Simulation summary

Task: estimate the r²SCAN result for rhombohedral MgPt3(SO4)6 (space group R3).
Answer: vib. free energy (50 K) 94 meV atom⁻¹, vib. free energy (100 K) 93 meV atom⁻¹, vib. free energy (200 K) 84 meV atom⁻¹, vib. free energy (298 K) 70 meV atom⁻¹, vib. free energy (600 K) -6 meV atom⁻¹ and vib. free energy (1000 K) -156 meV atom⁻¹

Q: What does r2SCAN+U give for orthorhombic Sr3Co2O5Cl2 (space group Imm2)?
A: The vib. free energy (50 K) is 46 meV atom⁻¹, the vib. free energy (100 K) is 44 meV atom⁻¹, the vib. free energy (200 K) is 30 meV atom⁻¹, the vib. free energy (298 K) is 7 meV atom⁻¹, the vib. free energy (600 K) is -105 meV atom⁻¹ and the vib. free energy (1000 K) is -310 meV atom⁻¹.

Q: What does r2SCAN+U give for monoclinic indium gallium chromium fluoride InGaCrF6 (space group C2)?
A: The vib. free energy (50 K) is 45 meV atom⁻¹, the vib. free energy (100 K) is 41 meV atom⁻¹, the vib. free energy (200 K) is 24 meV atom⁻¹, the vib. free energy (298 K) is -2 meV atom⁻¹, the vib. free energy (600 K) is -123 meV atom⁻¹ and the vib. free energy (1000 K) is -340 meV atom⁻¹.

Task: estimate the r²SCAN result for orthorhombic Ba3MgGeN4 (space group Pnna).
Answer: vib. free energy (50 K) 51 meV atom⁻¹, vib. free energy (100 K) 47 meV atom⁻¹, vib. free energy (200 K) 32 meV atom⁻¹, vib. free energy (298 K) 8 meV atom⁻¹, vib. free energy (600 K) -103 meV atom⁻¹ and vib. free energy (1000 K) -309 meV atom⁻¹

Q: What does r2SCAN+U give for TiVO4 (space group Pmn21)?
A: The vib. free energy (50 K) is 74 meV atom⁻¹, the vib. free energy (100 K) is 73 meV atom⁻¹, the vib. free energy (200 K) is 67 meV atom⁻¹, the vib. free energy (298 K) is 54 meV atom⁻¹, the vib. free energy (600 K) is -21 meV atom⁻¹ and the vib. free energy (1000 K) is -175 meV atom⁻¹.

Q: What does r2SCAN+U give for BaNi3FeO8 (space group C2/m)?
A: The vib. free energy (50 K) is 74 meV atom⁻¹, the vib. free energy (100 K) is 72 meV atom⁻¹, the vib. free energy (200 K) is 65 meV atom⁻¹, the vib. free energy (298 K) is 51 meV atom⁻¹, the vib. free energy (600 K) is -27 meV atom⁻¹ and the vib. free energy (1000 K) is -184 meV atom⁻¹.

Task: estimate the r²SCAN result for monoclinic SrGeO3 (space group C2/c).
Answer: vib. free energy (50 K) 64 meV atom⁻¹, vib. free energy (100 K) 62 meV atom⁻¹, vib. free energy (200 K) 50 meV atom⁻¹, vib. free energy (298 K) 30 meV atom⁻¹, vib. free energy (600 K) -66 meV atom⁻¹ and vib. free energy (1000 K) -249 meV atom⁻¹

Q: What does r²SCAN give for orthorhombic Y3SbO7 (space group Cmcm)?
A: The vib. free energy (50 K) is 64 meV atom⁻¹, the vib. free energy (100 K) is 63 meV atom⁻¹, the vib. free energy (200 K) is 53 meV atom⁻¹, the vib. free energy (298 K) is 37 meV atom⁻¹, the vib. free energy (600 K) is -51 meV atom⁻¹ and the vib. free energy (1000 K) is -224 meV atom⁻¹.

Task: estimate the r²SCAN result for orthorhombic cobalt germanide CoGe (space group Pnma).
Answer: vib. free energy (50 K) 39 meV atom⁻¹, vib. free energy (100 K) 37 meV atom⁻¹, vib. free energy (200 K) 23 meV atom⁻¹, vib. free energy (298 K) 0.0 meV atom⁻¹, vib. free energy (600 K) -114 meV atom⁻¹ and vib. free energy (1000 K) -325 meV atom⁻¹

Q: What does r2SCAN+rVV10 give for Ba4OBr6 (space group P63mc)?
A: The vib. free energy (50 K) is 19 meV atom⁻¹, the vib. free energy (100 K) is 11 meV atom⁻¹, the vib. free energy (200 K) is -19 meV atom⁻¹, the vib. free energy (298 K) is -61 meV atom⁻¹, the vib. free energy (600 K) is -234 meV atom⁻¹ and the vib. free energy (1000 K) is -522 meV atom⁻¹.

Task: estimate the r²SCAN result for cubic copper gallium oxide CuGa5O8 (space group F-43m).
Answer: vib. free energy (50 K) 67 meV atom⁻¹, vib. free energy (100 K) 65 meV atom⁻¹, vib. free energy (200 K) 57 meV atom⁻¹, vib. free energy (298 K) 41 meV atom⁻¹, vib. free energy (600 K) -42 meV atom⁻¹ and vib. free energy (1000 K) -209 meV atom⁻¹

Q: What does r²SCAN give for Sr2CdWO6 (space group P21/c)?
A: The vib. free energy (50 K) is 56 meV atom⁻¹, the vib. free energy (100 K) is 53 meV atom⁻¹, the vib. free energy (200 K) is 41 meV atom⁻¹, the vib. free energy (298 K) is 20 meV atom⁻¹, the vib. free energy (600 K) is -83 meV atom⁻¹ and the vib. free energy (1000 K) is -275 meV atom⁻¹.

Task: estimate the r2SCAN+rVV10 result for 1T-Gd2CCl2.
Answer: vib. free energy (50 K) 36 meV atom⁻¹, vib. free energy (100 K) 33 meV atom⁻¹, vib. free energy (200 K) 15 meV atom⁻¹, vib. free energy (298 K) -13 meV atom⁻¹, vib. free energy (600 K) -140 meV atom⁻¹ and vib. free energy (1000 K) -367 meV atom⁻¹

Task: estimate the r²SCAN result for cubic magnesium silicide Mg2Si (space group Fm-3m).
Answer: vib. free energy (50 K) 43 meV atom⁻¹, vib. free energy (100 K) 41 meV atom⁻¹, vib. free energy (200 K) 30 meV atom⁻¹, vib. free energy (298 K) 8 meV atom⁻¹, vib. free energy (600 K) -98 meV atom⁻¹ and vib. free energy (1000 K) -298 meV atom⁻¹

Task: estimate the r2SCAN+rVV10 result for epsilon-InSe (space group P-6m2).
Answer: vib. free energy (50 K) 23 meV atom⁻¹, vib. free energy (100 K) 17 meV atom⁻¹, vib. free energy (200 K) -9 meV atom⁻¹, vib. free energy (298 K) -46 meV atom⁻¹, vib. free energy (600 K) -204 meV atom⁻¹ and vib. free energy (1000 K) -473 meV atom⁻¹

Q: What does r²SCAN give for tetragonal neodymium nickel germanide NdNi2Ge2 (space group I4/mmm)?
A: The vib. free energy (50 K) is 29 meV atom⁻¹, the vib. free energy (100 K) is 24 meV atom⁻¹, the vib. free energy (200 K) is 4 meV atom⁻¹, the vib. free energy (298 K) is -27 meV atom⁻¹, the vib. free energy (600 K) is -167 meV atom⁻¹ and the vib. free energy (1000 K) is -411 meV atom⁻¹.